First-principles data

MnCoGe (P-62m), (10-10) surface, 10.5 Å film / HSE06 hybrid DFT (remark: doubtful: it includes the strain energy of another functional's geometry) / surface energy 1.59 J/m2
CuAl2-type Ta2Ni, Ta-site Sn, 1 of 16 replaced / r2SCAN meta-GGA / lattice constant a 6.193 Å / lattice constant c 4.860 Å / mean distance from the doped site to its 15 nearest neighbours 3.017 Å / change in volume per atom 0.470 %
potassium hexachloroniobate(IV) (P-3m1), neutral interstitial Nb, 27-atom supercell / optB88-vdW / density of states within about 0.4 eV of the Fermi level 0.569 states/eV per atom
GeBiTe3 (P-31m), two-dimensional crystal, layer number N = 1 / DFT-LDA (remark: doubtful: it includes the strain energy of another functional's geometry) / energy of formation -0.05 eV/atom
Sr2MnGe2OS6 (P-421m), Cl substituting for O, 1 in 4 / rMS-RPBEl (remark: not the ground state; doubtful: it includes the strain energy of another functional's geometry) / substitution energy 3.42 eV
β-MoB (Cmcm), (100) surface, 4.7 Å film / r2SCAN+SOC / work function 4.29 eV
C11b Cr2Al (I4/mmm), Al-site In, 1 of 9 replaced / MACE-MPA-0 (machine-learned potential) / substitution energy 1.49 eV
La3AlO (Pm-3m), neutral Al antisite on the La site, 40-site supercell, all Δμ = 0 relative to the elemental phases / MACE-MPA-0 (machine-learned potential) / defect formation energy 1.37 eV